Calculated properties

compound; case; functional; remark; result
reaction AlCpI2* → AlCpI* + I* on Al-terminated NiAl(100); -; rev-vdW-DF2; this method missed its lab check; TS energy vs. gas-phase reactant -3.39 eV
reaction AlH3(N(CH3)3)* → AlH3* + N(CH3)3* on Al/Ir-terminated IrAl(110) precovered with 3.9 Al per nm²; 1.02 nm² cell; RPBE//rev-vdW-DF2; "the barrier may be far too high, as the path may not begin at the reactant's lowest pose; only an estimate, as no saddle converged"; "TS energy vs. gas-phase reactant -0.65 eV; transition-state energy relative to that on the clean surface, both referenced to the gas phase 1.39 eV"
elementary step MoO2I2* → MoO2I* + I* on Al-covered Mo(110) with 14.3 preadsorbed Al atoms per nm²; 1.12 nm² cell; RPBE//rev-vdW-DF2; -; "TS energy vs. gas-phase reactant -2.12 eV; transition-state energy relative to that on the clean surface, both referenced to the gas phase 1.57 eV"
reaction Al(C2H5)2(Cp)* → Al(C2H5)2* + (Cp)* on Al/Ru-terminated RuAl(110); -; r2SCAN+rVV10//rev-vdW-DF2; "the same calculation in rev-vdW-DF2 missed its lab check; the slab's lower magnetic state isn't used"; TS energy vs. gas-phase reactant -3.31 eV